Compound & System & Functional & Remark & Result \\
\hline
hydroxylated α-Al2O3(0001), with 15.3 bridging OH per nm² & reaction O-H* + O-Al(acac)2* → (O)2Al(acac)* + Hacac (later ligand exchange; following O-H* + Al(acac)3 → O-Al(acac)2* + Hacac; the grafted Al is bonded to one O and two OH of the surface), 1.37 nm² cell & HSE06-D3(BJ)//r2SCAN+rVV10 & r2SCAN+rVV10 missed its lab check on barriers & E$_{a}$ 0.69 eV; E$_{a}$,rev (from adsorbed products) 0.22 eV \\
clean Ge(001)-(2×1) & reaction C (adatom) + Ge (top layer) → C (top layer) + Ge (adatom) (an adatom's exchange into the top layer), 2.56 nm² slab cell & rev-vdW-DF2//r2SCAN+rVV10 & not checked against measurements & activation barrier, largest rise from a minimum to a saddle 0.16 eV \\
α-cristobalite SiO2(101) with 4.9 single silanols per nm² & reaction O-AlMe2* + tBuOH → O-AlMe(OtBu)* + CH4 (co-reactant's ligand exchange; following O-H* + AlMe3 → O-AlMe2* + CH4; the grafted Al is bonded to one O and one OH of the surface), 1.63 nm² cell & RPBE//r2SCAN+rVV10 & r2SCAN+rVV10 missed its lab check on barriers & activation energy E$_{a}$ measured from the adsorbed state 0.81 eV; TS energy relative to isolated reactants 0.51 eV; E$_{a}$,rev (from adsorbed products) 1.35 eV \\
adsorbate-free c(4×4)β GaAs(001) & reaction Sb(CH3)3(g) → Sb(CH3)2* + CH3* (dissociative adsorption) at the two atoms of one dimer (bare As and bare As), dimer located midway along its block, lateral cell area 1.28 nm² & rev-vdW-DF2//r2SCAN+rVV10 & r2SCAN+rVV10 missed its lab check on barriers; one fragment hasn't reached its own site & E$_{a}$ from the adsorbed state 2.14 eV; E$_{TS}$ relative to separated reactants 1.71 eV; overall energy barrier (largest rise from any state to a later one) 2.14 eV \\
monoclinic ZrO$_{2}$(001) surface bearing 7.5 bridging OH groups per nm² & etch step HCl(g) → Cl (on 1 Zr) + H (on 1 O) (HCl splitting its H-Cl bond, starting over Zr and O), periodic slab with a lateral area of 1.07 nm² & r2SCAN+rVV10 & not checked against measurements; no saddle was found & kinetic barrier from the starting point of the reaction pathway 0.00 eV \\
adsorbate-free Cu(100) & reaction NH3 → NH2* + H* (dissociative adsorption), 1.01 nm² slab cell & RPBE//r2SCAN+rVV10 & r2SCAN+rVV10 missed its lab check on barriers & E$_{a}$ from the adsorbed state 1.59 eV; E$_{TS}$ relative to separated reactants 1.29 eV; activation energy for the back reaction 1.02 eV \\
clean AlN(10-10) & reaction N2H4(g) → N2H3* + H* (dissociative adsorption; N2H3 goes to the Al atom and H to the N atom) at two top atoms that face each other across a trough (bare Al and bare N), 1.23 nm² cell & RPBE//r2SCAN+rVV10 & r2SCAN+rVV10 missed its lab check on barriers & activation energy E$_{a}$ measured from the adsorbed state 0.06 eV; TS energy relative to isolated reactants -1.75 eV; backward energy barrier 0.69 eV \\
α-AlF$_{3}$(01$\bar{1}$2), six-coordinated site & ligand transfer F* + SiHCl(CH3)2 → H* + SiFCl(CH3)2, which hands H to a top Al atom (originally bonded to 6 F), lateral cell area of 1.92 nm² & RPBE//r2SCAN+rVV10 & r2SCAN+rVV10 missed its lab check on barriers; a higher saddle may lie on the way; a lower path may exist; the barrier may be largely the molecule's release from another site & E$_{a}$ from the adsorbed state 0.93 eV; transition state energy with respect to the separated reactants 0.88 eV; E$_{a}$,rev (from the adsorbed products) 0.82 eV; maximum energy climb along the path through desorption, from any state to a later one 0.93 eV \\
a-Si$_{3}$N$_{4}$ (NH$_{2}$ areal density = 4.3 nm⁻², NH areal density = 4.3 nm⁻²) & etch step (*N)2SiF2 + HF(g) + HF(g) → (*N)SiF3 + *NH + HF(g) (HF breaking the Si-N back bond, with a second HF as the proton's relay; once the site has reacted with 1 HF), Si site with initial bond lengths Si-F 1.59, 1.60 Å and Si-N 1.71, 1.73 Å, breaking the 1.71 Å bond, 1.16 nm² cell & HSE06-D3(BJ)//r2SCAN+rVV10 & r2SCAN+rVV10 missed its lab check on barriers; a higher saddle may lie on the way; a proton is already shared or passed in the adsorbed state; its edge-sharing tetrahedra may be unusually reactive; one patch of a glass that a learned potential made; one site of one small amorphous model; the surface is metastable, as it has a lower form & E$_{a}$ (from the adsorbed state) 1.27 eV \\
H-passivated InN(000$\bar{1}$) & reaction GeH4(g) + H* → GeH3* + H2(g) (exchange with a surface group; the molecule's H atom bonds to the surface group's H atom, and the rest of the molecule stays on the surface) at a surface N atom, H on 3 of every 4 surface atoms, 1.30 nm² slab cell & RPBE//r2SCAN+rVV10 & not checked against measurements; the saddle covers only part of the step & E$_{a}$ from the adsorbed state 1.30 eV; E$_{TS}$ relative to separated reactants 1.40 eV; activation energy of the reverse reaction starting from the adsorbed products 0.81 eV; overall barrier height, largest energy difference between any state and a later, higher one, counting desorption 1.40 eV \\
bare RuAl(110) & etch step CH3Cl(g) → CH3 (on 1 Al and 2 Ru) + Cl (on 2 Ru) (CH3Cl breaking its C-Cl bond), 1.00 nm² cell & RPBE//r2SCAN+rVV10 & not checked against measurements; its electronic state is in doubt; r2SCAN+rVV10's magnetism here may be an artefact & E$_{a}$ from the adsorbed state 0.74 eV; transition state energy with respect to the separated reactants 0.66 eV; energy barrier for the back reaction 1.86 eV \\
hydroxylated anatase TiO2(001), with 4.7 terminal OH per nm² & reaction O-H* + (O)2Ti(NMe2)2* → (O)3Ti(NMe2)* + HNMe2 (later ligand exchange; following O-H* + Ti(NMe2)4 → O-Ti(NMe2)3* + HNMe2 and then O-H* + O-Ti(NMe2)3* → (O)2Ti(NMe2)2* + HNMe2; the grafted Ti is bonded to two O of the surface), 1.28 nm² cell & ωB97M-V//r2SCAN+rVV10 & r2SCAN+rVV10 missed its lab check on barriers; a lower path may exist; the proton has already passed before the step; the starting fragment isn't quite the equation's & E$_{a}$ from an intermediate 0.57 eV \\
otherwise hydrogen-covered silicon (001)-(2×1) surface & reaction Si(SiH3)4(g) → Si(SiH3)3* + SiH3* (dissociative adsorption) at neighbouring atoms of two dimers in one row (bare Si and bare Si), 2.36 nm² slab cell & r2SCAN+rVV10 & this method missed its lab check on barriers; a lower path may exist & E$_{a}$ from the adsorbed state 0.52 eV; E$_{TS}$ relative to separated reactants -0.09 eV; activation energy for the back reaction 2.73 eV; overall energy barrier (largest rise from any state to a later one) 0.52 eV \\
Ge(001)-(2×1)-H surface & reaction SiH3CH3(g) + H* → SiH2CH3* + H2(g) (exchange with a surface group; the two bonds swap partners) at a surface Sn atom next to Ge, 2.56 nm² slab cell & ωB97M-V//r2SCAN+rVV10 with a CCSD(T) cluster correction & not checked against measurements; a lower path may exist & E$_{a}$ from the adsorbed state 2.42 eV; E$_{TS}$ relative to separated reactants 2.10 eV; activation energy of the reverse reaction starting from the adsorbed products 2.52 eV; overall barrier height, largest energy difference between any state and a later, higher one, counting desorption 2.42 eV \\
vitreous Hf$_{2}$Si$_{2}$O$_{5}$N$_{2}$ & reaction Hf-N + H2 → Hf-H + H-N of one molecule with one Hf-N bond, for a representative 2.22 Å bond between the Hf under attack (bound to 3 O, 4 N) and the leaving-group N (bound to 4 Hf, at 94°, 112° and 113° to the bond) & r2SCAN+rVV10 & barely checked against measurements; a learned potential made the glass; other bonds change too; probably about 0.2 eV too low, to judge by coupled cluster on molecules; the search is unsure in glasses with a metal; the attacked bond doesn't fully break & ΔE‡ relative to the molecule's lowest minimum beside the bond 1.95 eV \\
Ge-capped Si(001)-(2×1) surface, otherwise clean & reaction CH2* → CH* + H* (decomposition of an adsorbed fragment; the group's H moves to a surface Ge atom that is two bonds from its site) bridging the two atoms of one dimer (Ge and Ge), periodic cell with a 2.36 nm² cross section & HSE06-D3(BJ)//r2SCAN+rVV10 & r2SCAN+rVV10 missed its lab check on barriers & E$_{a}$ 2.84 eV; backward energy barrier 1.49 eV \\